According to r2SCAN on HSE06 geometries, the Ge_Ga–Li_Ga pair in wurtzite GaN (charge 0, spin 1/2, about Cs symmetry, nucleus: Ge with 4 N at 1.83 to 1.89 Å, part of the defect, 5.12 Å from the atom with the most spin) (remark: the isotropic part lacks core polarization) has an isotropic hyperfine coupling A_iso of the ⁷³Ge nucleus of 0.13 MHz and a b(⁷³Ge) (hyperfine tensor with A∥ = a + 2b) of -0.09 MHz. According to DD-r2SCAN, the In_Zn–V_Zn pair in wurtzite ZnO [P63mc, #186] (net spin moment: 2 μB for charge +1, 1 μB for charge 0) (remark: from an extrapolated curve; such barriers missed their lab check, and real ones can be far lower) has a classical e⁻ capture barrier (CCD curve crossing, q_initial = +1) of 0.47 eV and a classical activation energy for hole capture at charge 0, from the CC diagram of 0.01 eV. According to r2SCAN molecular dynamics, the O PKA in ZnGaInO4 (layered Ga/Zn-ordered structure (b < a < c), PKA bonded to 1 Ga and 3 In, 182-atom supercell at 0 K, recoil along [-0.05 1 0.05], 39° from aiming at a bonded neighbour, passing 0.5 Å from the O atom 3.3 Å ahead) (remark: this method missed its lab check in oxides; may be off, as a trajectory didn't conserve energy well; may depend on the k-points and the cell's size; from the kinematics of one head-on collision with a free atom) has a minimum incident H ion energy to transfer the threshold displacement energy (any surviving defect) of 67.3 eV, a minimum incident He ion energy to transfer the threshold displacement energy (any surviving defect) of 23.4 eV, a minimum incident B ion energy to transfer the threshold displacement energy (any surviving defect) of 15.6 eV, a minimum incident F ion energy to transfer the threshold displacement energy (any surviving defect) of 15.1 eV, a minimum incident Ar ion energy to transfer the threshold displacement energy (any surviving defect) of 18.4 eV and a minimum incident As ion energy to transfer the threshold displacement energy (any surviving defect) of 25.9 eV. According to r2SCAN ΔSCF on HSE06 geometries, a Zn atom (bonded to 4 O at 1.86 to 2.21 Å; 2.7 Å from the defect's centre; 1.2 Å into the amorphous InGaZnO4 from the interface) at an O vacancy with added N (charge +5; 2.8 Å into the amorphous InGaZnO4 from the interface) in a stack of model 2 of an amorphous SiO2 film on amorphous InGaZnO4 (remark: atoms' shifts narrowly missed their lab check; one small model of the interface; includes a wider rearrangement of the stack; an unsure alignment; atoms move off their sites; the defect has rebonded away from its first site) has a defect-induced shift in the Zn 2p binding energy of the same atom of 1.41 eV. At the harmonic transition-state theory on RPBE//rev-vdW-DF2 level, the bond-breaking step CH3OH* → CH3O* + H* on chlorine-precovered iridium (111), 7.8 Cl nm⁻² (simulation cell of 1.03 nm² in the surface plane) (remark: the layer rearranges into a higher form than its reference, and a lower one may exist; the search may have missed a lower arrangement of the layer; the reactant is unbound in this method, so this means little) shows a log10 of the forward rate constant in s⁻¹ at 200 °C of -1.6, a log10 of the forward rate constant in s⁻¹ at 300 °C of 0.9 and a log10 of the forward rate constant in s⁻¹ at 400 °C of 2.7. At the r2SCAN-D4//ωB97X-D3(BJ) level, the protonolysis reaction BCl3(g) + CH3SH(g) → BCl2SCH3(g) + HCl(g) shows an enthalpy of reaction at 298 K of -7.0 kJ mol⁻¹. According to optB88-vdW on rev-vdW-DF2 geometries, an ordered monolayer of the phosphonic acid C11H26NO3P (R-PO(OH)2 → RPO3H* + ½ H2, R = 11-aminoundecyl) on bare (111)-oriented nickel surface (coverage 3.21 molecules nm⁻², 1 per surface cell) (remark: not checked against measurements; uncertain by about 0.2 μB) has an adsorption-induced change in the spin magnetic moment of the ferromagnetic slab of 0.3 μB per molecule. At the RPBE level, a 2-atom gold cluster on oxygen-covered W(110) (1/2 monolayer, three-fold hollows, 2×1) (unreacted with the surface) (remark: the same calculation in r2SCAN+rVV10 missed its lab check) shows a flat-lying to heaped or upright conversion energy of 0.82 eV. According to ωB97M-V//ωB97X-D3(BJ), the gas-phase protolysis TiF4 + CH3SH → Ti(CH3S)F3 + HF (remark: this method missed its lab check on transition metals' reaction enthalpies) has an enthalpy of reaction at 298 K of 84.2 kJ mol⁻¹, a ΔG_rxn (100 °C, 1 bar) of 83.4 kJ mol⁻¹, a ΔG_rxn (200 °C, 1 bar) of 83.7 kJ mol⁻¹, a ΔG_rxn (300 °C, 1 bar) of 84.0 kJ mol⁻¹ and a ΔG_rxn (400 °C, 1 bar) of 84.3 kJ mol⁻¹. According to DFT-r2SCAN, the substitutional-interstitial Cl-H pair (Cl on the Mo site) in Mo [Im-3m, #229] (108-site supercell, pair distance 2.89 Å, no shared host neighbors, H coordinated to 4 Mo) (remark: not checked against measurements) has a binding energy (positive for attraction) of 0.340 eV. At the DFT-PBEsol level, rhenium atoms randomly occupying ruthenium lattice sites in Ru [P63/mmc, #194] (25.0 defects per 100 lattice sites) shows an RMS atomic displacement from lattice sites of 0.02 angstrom and an ε₁,max over all cells, relative to the perfect crystal at equal volume, ±2 points of 0.2 %. At the DFT-r2SCAN level, an O atom (bonded to 1 In, 1 Ga and 1 Zn; 2.51 Å from the defect) at an O vacancy holding one H (charge -1; as H on metal; the missing O was bonded to 1 In, 1 Ga and 1 Zn; nearest metals Ga at 1.7 Å, In at 2.2 Å, Zn at 2.4 Å, Zn at 3.1 Å and Zn at 3.2 Å) in a-In–Ga–Zn–O with cation ratio In:Ga:Zn = 1:1:2 (remark: not checked against measurements; a learned potential made the glass; it may ionize in a larger cell; metals trap two of the electrons, and in HSE06 such forms are almost never as stable as charge +1; without the cell's charged background, about 0.2 eV higher per unit of positive charge; with the core hole its sign may differ) shows an initial-state oxygen 1s core-electron binding energy minus its mean value in the film without defects of -0.49 eV and an O 1s BE shift (initial state only, same atom, defective minus pristine) of -0.16 eV. According to DFT-r2SCAN, an O atom (bonded to 2 In, 1 Ga and 1 Zn; 3.41 Å from the defect) at interstitial H (charge -1; as a hydroxyl; nearest metals Zn at 2.2 Å, Ga at 2.2 Å, In at 2.7 Å, Zn at 2.8 Å and Ga at 3.1 Å) in a-In–Ga–Zn–O with cation ratio In:Ga:Zn = 1:2:1 (remark: not checked against measurements; a learned potential made the glass; metals trap two of the electrons, and in HSE06 such forms are almost never as stable as charge +1; without the cell's charged background, about 0.2 eV higher per unit of positive charge; with the core hole its sign may differ) has an initial-state oxygen 1s core-electron binding energy minus its mean value in the film without defects of 0.12 eV and an O 1s BE shift (initial state only, same atom, defective minus pristine) of -0.07 eV. At the rev-vdW-DF2 level, the dissociation of adsorbed NH3 into adsorbed NH2 and H on the Rh(111) surface precovered with 1.9 MeCp ligands per nm² (simulation cell of 1.57 nm² in the surface plane) (remark: this method missed its lab check on clean surfaces' barriers; the clean surface's cell may differ in width) shows a change in transition-state energy from the clean surface, with both energies relative to the gas of 0.18 eV. At the ωB97X-D3(BJ) level, a ligand-exchange intermediate for RuHCl(CO)3(g) + BH3(g) → RuH2(CO)3(g) + BH2Cl(g) (total spin 0, having both the existing and the new bonds) shows a scissile Ru–Cl bond distance of 2.47 angstrom, a Mayer bond order (MBO) of the Ru–Cl bond cleaved during the reaction of 0.49, a scissile B–H bond distance of 1.37 angstrom, a Mayer bond order (MBO) of the B–H bond cleaved during the reaction of 0.49, a ruthenium–hydrogen distance for the bond that the reaction forms of 1.73 angstrom and a Mayer bond order (MBO) of the Ru–H bond created during the reaction of 0.42. At the ωB97M-V//ωB97X-D3(BJ) level, gaseous YCl2(NHtBu) (name: (tert-butylamido)dichloroyttrium) shows an energy change of the cation on relaxation from the neutral geometry (with rearrangement) of -0.77 eV and an anion relaxation energy (E_relaxed − E_neutral geometry) of -0.12 eV. According to HSE06 ΔSCF on r2SCAN+rVV10 geometries, a C atom (in a molecule with no bond to the surface; bonded to 2 H, O and C; one of 2 alike) of intact adsorbed SiHMe(OEt)2 on α-cristobalite SiO2(101) with 4.9 single silanols per nm² (coverage 0.61 per nm²) (remark: not checked against measurements) has a core-level C 1s binding-energy shift (relative to C bonded to 2 H, O and C in gaseous SiHMe(OEt)2) of 0.21 eV. At the PBEsol on HSE06 geometries level, the Ge_Zr–Ge_Zr pair in monoclinic ZrO2 [P21/c, #14] (charge +1, spin 1/2, about Ci symmetry, nucleus: Zr with 7 O at 2.01 to 2.31 Å, 2.26 Å from the atom with the most spin, mean of 2 alike) shows a ⁹¹Zr quadrupole coupling constant CQ of -34.5 MHz and a spin-up minus spin-down electron count in the atom's Voronoi cell of 0.000 electrons. According to harmonic transition-state theory on optB88-vdW//rev-vdW-DF2, the reaction Al(Me-amd)(CH3)2* → Al(Me-amd)(CH3)* + CH3* on Al/Cu-terminated η2-CuAl(001) (axes b < c < a) (Me-amd: N,N'-dimethylacetamidinate) (remark: the same calculation in rev-vdW-DF2 missed its lab check on barriers) has a log10 of the forward rate constant in s⁻¹ at 200 °C of 8.1, a log10 of the forward rate constant in s⁻¹ at 300 °C of 9.1, a log10 of the forward rate constant in s⁻¹ at 400 °C of 9.8, a base-10 logarithm of the per-site reverse rate constant in s⁻¹ at 300 °C and unit coverages of 2.0 and a log10 of the reaction probability per gas-surface collision at 300 °C of 0.0. At the rev-vdW-DF2 level, H/RhAl(110) (Al/Rh termination, Cl precoverage 5.9 nm⁻²) (simulation cell of 1.01 nm² in the surface plane) shows a q_Bader(ads) of -0.37 e, an adsorption-induced work function shift Δφ of 0.02 eV and a largest harmonic frequency of the adsorbed species of 1112 cm⁻¹. At the PBEsol ΔSCF on r2SCAN+rVV10 geometries level, a surface N atom (bonded to 2 H, and to W of the adsorbate; 2.7 Å above the adsorbate-free surface's top heavy atom) beside reacted WF6 (split into F5H2NW (with NH2 from the slab, on N) and F (on Al)) on AlN(10-10) with one NH2 on each surface Al atom and one H on each surface N atom (coverage 1.08 × 10¹⁴ cm⁻²) (remark: its lab check passed, but had no case like this; other products may be lower; less sure, as electrons probably drifted into a level that the hole pulls down) shows a N 1s core-level binding energy (CLBE, from the surface's pre-adsorption vacuum level, aligned to one measured peak) of 402.85 eV and an EB(N 1s) − EB(substrate N 1s) of 1.91 eV. At the r2SCAN ΔSCF on r2SCAN+rVV10 geometries level, a C atom (bonded to 3 H and O) of intact adsorbed MeOH on In0.5Ga0.5As(110) (clean surface) (coverage 0.69 × 10¹⁴ cm⁻²) (remark: not checked against measurements; the alloy is an ordered stand-in) shows an initial-state part of the C 1s shift (relative to C bonded to 3 H and O in gaseous MeOH) of 1.19 eV. At the r2SCAN+rVV10 level, uncharged 180° DW, SnS-type monolayer SnGeS2, top Ge+S, bottom Sn+S (started on a row with a lower metal, two walls per 6 cells) (remark: not checked against measurements; the wall may be at a saddle, and functionals differ widely) shows a domain wall energy (negative if stripe domains are favored) of 128.32 meV/Å and a polar displacement ratio u_max/u0 (peak between walls over uniform layer) of 0.99. According to DFT-r2SCAN, an O vacancy with 2 N in place of 2 O beside it near the interface of Al2O3 on Al0.25Ga0.75N(0001) (0.8 Å inside the a-Al2O3 layer, measured from interface 1 with the Ga-face (0001) of Al0.25Ga0.75N) (remark: one site in one model; one charge is only metastable; the glass itself may hold the carrier; the same calculation in HSE06 missed its lab check) has a +4/+3 trap level above the Al0.25Ga0.75N valence band edge of -0.57 eV, a +3/+1 trap level above the Al0.25Ga0.75N valence band edge of -0.12 eV and a +2/+1 trap level above the Al0.25Ga0.75N valence band edge of -0.48 eV.